First-principles data

According to rev-vdW-DF2, the reaction SiClF* → SiF* + Cl* on Mo/Si-terminated tetragonal MoSi2(110) (remark: not checked against measurements) has a reaction energy (each species adsorbed separately) of -0.18 eV.
According to optB88-vdW//rev-vdW-DF2, the reaction CH3NC(CH3)NCH2* → CH3NC(CH3)NCH* + H* on Co/Si-terminated CoSi2(110) (remark: not checked against measurements) has a reaction energy (each species adsorbed separately) of 0.52 eV.
At the r2SCAN+rVV10 level, the reaction O-H* + O-SiH3* → (O)2SiH2* + H2 (later ligand exchange; following O-H* + SiH3(NiPr2) → O-SiH3* + HNiPr2; the grafted Si is bonded to one O of the surface) on hydroxylated m-HfO2(001) slab carrying 7.6 bridging OH groups per square nanometre (simulation cell of area 1.06 nm²) (remark: not checked against measurements) shows a reaction energy (to the separated products, at the best site found) of -0.68 eV.
According to rev-vdW-DF2, *SiCl3I → *SiCl3 + *I on Mo5Si3(110) (Si-terminated) (remark: not checked against measurements) has a reaction energy (each species adsorbed separately) of -1.89 eV.